| formula | symmetry | functional | lowest zone-center optical phonon frequency (negative if imaginary) [1/cm] |
|---|---|---|---|
| AgPt₅ | C2/m | DFT (r2SCAN) | 74.20 |